Calculated properties

* V_O3 (threefold site) adjacent to Sn in HfO₂ with Δμ(O) = −3 eV: VASP (PBEsol, Makov-Payne) relaxation energy (1st e⁻) 1.35 eV, effective correlation energy U -0.512 eV, E_bind 0.393 eV